Simulation summary

formula  system  method  remark  result
diamond cubic Si  substitutional Pt impurity next to a substitutional Ga impurity (PtSi–GaSi), charge 0, spin 1/2, about Cs symmetry, nucleus: Si with 3 Si at 2.34 to 2.36 Å and 1 Ga at 2.39 Å, 4.01 Å from the atom with the most spin  r²SCAN on HSE06 geometries  -  local spin population from Voronoi analysis 0.042 electrons
Mn replacing Ni at the Σ11 (113)[1-10] STGB in fluorite-structure NiSi2  substituting on the most open Ni site, one solute atom per 0.72 nm²  r2SCAN  not checked against measurements  segregation energy E_seg (zero: solute substituting in bulk NiSi2, negative: bound) 0.63 eV
gaseous (tert-butyl)phosphine (PH2(tBu))  C atom (bonded to 3 H and C; one of 3 alike), isolated molecule  all-electron r²SCAN ΔSCF on r²SCAN+rVV10 geometries  -  shift in C 1s core ionisation energy relative to carbon attached to 4 H in CH4 gas -0.32 eV
gaseous Ge(NH2)  name: amidogermanium  binary-encounter-Bethe (BEB) theory on G0W0 levels//ωB97X-D3(BJ)  not checked against measurements  ionization rate constant K_iz for Maxwellian electrons at T_e = 2 eV 9.5e-16 m³/s; ionization rate constant K_iz for Maxwellian electrons at T_e = 3 eV 4.5e-15 m³/s; ionization rate constant K_iz for Maxwellian electrons at T_e = 5 eV 1.9e-14 m³/s; ionization rate constant K_iz for Maxwellian electrons at T_e = 10 eV 6.9e-14 m³/s
reaction Cu(hfac)(cod)* → Cu(hfac)* + cod* on Al/Cu-terminated θ-CuAl2(101)  cod: 1,5-cyclooctadiene, hfac: hexafluoroacetylacetonate  optB88-vdW//rev-vdW-DF2  this method puts whole depositions too far uphill  ΔE of reaction with adsorbates at infinite separation -0.32 eV
Sn diffusion along the coincidence interface of Mo(110) with Ti-terminated TiN(111)  matched at 14:13 surface cells, rotated by 0.8°, TiN strained by 0.2% and -2.7%  RPBE  the same calculation in r2SCAN missed its lab check; an idealized interface  E_m of the Sn–vacancy complex on Mo sites, ∥ [-111] 1.71 eV; E_m of the Sn–vacancy complex on Mo sites, ∥ [1-12] 1.71 eV
manganese at the coincidence-lattice interface between Ru(0001) and the N-terminated (0001) face of WC-type TaN  one solute atom per 1.01 nm², matched at 16:13 surface cells, rotated by 13.9°, TaN strained by 2.2% and 2.2%  r2SCAN  not checked against measurements; an idealized interface, with no sites tried inside the TaN; the fracture surfaces are metastable  E_seg,FS (solute, bulk Ru substitutional site to TaN fracture surface, negative if bound) -1.47 eV
HCl-mediated oxidation of the Ge-H linkage of cluster GeH2(SiH3)-H (SiGe model) by H2O2 in H2O  3 further explicit waters, etchant at 1 mol/L, its parts already together, one-step oxidation  LC-ωPBE-D3(BJ)/SMD//B3LYP-D4  this method missed its lab check; the change with temperature is unreliable; B3LYP-D4 and ωB97M-V disagree, so the saddle may be misplaced; ωB97M-V's barriers for Ge and SiGe are far above those from measured etch rates  log10(k_Eyring/s⁻¹) per bond at 80 °C with 1 mol/L pre-associated etchant -10.5